Simulation summary

Cu migration by the vacancy mechanism in TaC (space group Fm-3m) (on Ta's site, paired with a vacancy of Ta) was studied in r2SCAN meta-GGA (remark: not checked against measurements; activation energies built on it missed their lab check), where its 3D migration barrier equals 4.05 eV and its highest saddle-point energy for solute jumps, relative to the most stable solute–vacancy pair equals 0.22 eV.
Ni_i diffusion in monoclinic Ga2O3 (path: the lowest for long-range travel along one line, charge +2) was studied in DFT (PBEsol) (remark: not checked against measurements), where its migration barrier equals 0.43 eV.
Si_i diffusion in Mo2N (space group I41/amd, No. 141) was studied in HSE06 on r2SCAN geometries (remark: not checked against measurements; the host's order may not be its lowest; the perfect host can distort, which makes this less sure; a lower, rearranged form of the interstitial may be missing; a lower, disordered structure isn't counted; a hybrid on so coarse a k-mesh is unreliable in a metal), where its barrier to migration parallel to the (001) plane equals 1.69 eV.
Within DFT (PBEsol), He_i diffusion in alpha-Al2O3 (path: the lowest for long-range travel, charge 0) (remark: not checked against measurements) is found to have a migration barrier of 2.20 eV, a volume of migration, defined as +∂Em/∂p of 2.6 Å³, a rate of change of the diffusion barrier with equibiaxial tensile strain in the (001) plane of -149 meV/%, a smallest signed change in migration barrier per unit tensile strain over all orientations, uniaxial stress along [100] of -86 meV/% and a maximum strain derivative of the migration barrier over orientations, uniaxial stress along [100] (tensile strain positive) of -35 meV/%.
Within HSE06 hybrid DFT, H_i diffusion in hexagonal La2O3 (space group P-3m1, No. 164) (path: the lowest for long-range travel within one plane, charge -1) (remark: not checked against measurements) is found to have a migration barrier of 1.23 eV, a volume of migration, defined as +∂Em/∂p of 11.6 Å³, a rate of change of the diffusion barrier with equibiaxial tensile strain in the (001) plane of 51 meV/%, a smallest signed change in migration barrier per unit tensile strain over all orientations, uniaxial stress along [100] of -97 meV/% and a maximum strain derivative of the migration barrier over orientations, uniaxial stress along [100] (tensile strain positive) of 62 meV/%.
Within optB86b-vdW on r2SCAN geometries, Co diffusing by the vacancy mechanism in Ti2CN (space group I41/amd, No. 141) (alloy with ordered site occupancy, diffusing atom at a Ti lattice site, forming a pair with a missing Ti atom) (remark: not checked against measurements; activation energies built on it missed their lab check) is found to have a 3D migration barrier of 3.67 eV and a highest saddle-point energy for solute jumps, relative to the most stable solute–vacancy pair of 2.07 eV.
Mn migration by the vacancy mechanism in Ta (space group Im-3m) (path: the lowest for long-range travel, on Ta's site, paired with a vacancy of Ta) was studied in r2SCAN meta-GGA, where its migration barrier equals 1.09 eV.
W diffusing by the vacancy mechanism in MoN (space group Pnma, No. 62) (on the Mo site, paired with a V_Mo, axes b < c < a) was studied in PBEsol on r2SCAN geometries (remark: not checked against measurements; the perfect host can distort, which makes this less sure; activation energies built on it missed their lab check), where its Em along [100] equals 3.14 eV, its Em (3D), upper bound equals 3.31 eV and its highest saddle-point energy for solute jumps, relative to the most stable solute–vacancy pair equals 2.70 eV.
Within r2SCAN meta-GGA, Ti_i diffusion in TaN (space group P-6m2, No. 187) (remark: not checked against measurements; a lower path may be missing) is found to have a barrier to migration parallel to the (001) plane of 2.32 eV, an Em (3D), upper bound of 2.63 eV and a transition-state solution energy of Ti, highest saddle, vs. elemental bulk Ti of 13.37 eV.
P_i diffusion in beta-Si3N4 (path: the lowest for long-range travel along one line, charge -1) was studied in DFT (PBEsol) (remark: not checked against measurements), where its migration barrier equals 0.59 eV, its volume of migration, defined as +∂Em/∂p equals -1.8 Å³, its rate of change of the diffusion barrier with equibiaxial tensile strain in the (001) plane equals 56 meV/%, its smallest signed change in migration barrier per unit tensile strain over all orientations, uniaxial stress along [100] equals -54 meV/% and its maximum strain derivative of the migration barrier over orientations, uniaxial stress along [100] (tensile strain positive) equals 105 meV/%.
Within HSE06 hybrid DFT, Ta_i diffusion in zinc-blende Si0.5Ge0.5 (an ordered alloy, path: the lowest for long-range travel, charge 0) (remark: a change of spin could lower the barrier; not checked against measurements) is found to have a migration barrier of 2.20 eV, a volume of migration, defined as +∂Em/∂p of 14.1 Å³, a rate of change of the diffusion barrier with equibiaxial tensile strain in the (001) plane of -97 meV/%, a smallest signed change in migration barrier per unit tensile strain over all orientations, uniaxial stress along [110] of -47 meV/% and a maximum strain derivative of the migration barrier over orientations, uniaxial stress along [110] (tensile strain positive) of -46 meV/%.
Within PBEsol on r2SCAN geometries, Ni_i diffusion in TaSi2 (space group P6222, No. 180) (remark: not checked against measurements) is found to have an Em along [100] of 2.31 eV, a 3D migration barrier of 2.56 eV and a transition-state solution energy of Ni, highest saddle, vs. elemental bulk Ni of 3.41 eV.
Within RPBE, the Ru adatom on hcp Ru(10-10) (in a larger cell of 165 sites, ideal cut, lowest-energy termination) (remark: the same calculation in r2SCAN missed its lab check; may include the magnetism of the slab's underside; uses lower magnetic states in which it wasn't relaxed) is found to have a migration barrier parallel to [010] of 0.48 eV and a diffusion barrier Em perpendicular to [010] of 1.05 eV.
a missing aluminum atom on the D022 Al3Nb(110) surface terminated by aluminum (lowest-energy termination, no surface reconstruction) was studied in DFT (PBEsol) (remark: the same calculation in r2SCAN missed its lab check on pure metals' adatoms), where its migration barrier parallel to [-110] equals 0.70 eV, its activation energy for diffusion along [-110] (formation + migration), stoichiometric crystal at 300 °C equals 2.05 eV, its diffusion barrier Em perpendicular to [-110] equals 1.13 eV and its Arrhenius activation energy for diffusion (formation + migration) at right angles to [-110], stoichiometric material at 300 °C equals 2.48 eV.
Si diffusing by the vacancy mechanism in ScAl3 (space group Pm-3m, No. 221) (replacing aluminum, with an aluminum-site vacancy as its partner) was studied in optB86b-vdW on r2SCAN geometries (remark: not checked against measurements; activation energies built on it missed their lab check), where its 3D migration barrier equals 1.03 eV and its highest saddle-point energy for solute jumps, relative to the most stable solute–vacancy pair equals 0.98 eV.
the aluminum vacancy on the Al/Ru-terminated (112) face of Ru2Al3 in the Os2Al3 structure (lowest-energy termination, no surface reconstruction) was studied in r2SCAN meta-GGA (remark: this method missed its lab check on pure metals' adatoms; this ideal face wouldn't be stable in equilibrium; uses lower magnetic states in which it wasn't relaxed), where its migration barrier parallel to [-110] equals 1.13 eV, its activation energy for diffusion along [-110] (formation + migration), stoichiometric crystal at 300 °C equals 2.14 eV, its ETS − E(lowest metastable state) on the migration path along [-110] equals 0.39 eV, its diffusion barrier Em perpendicular to [-110] equals 2.13 eV and its Arrhenius activation energy for diffusion (formation + migration) at right angles to [-110], stoichiometric material at 300 °C equals 3.14 eV.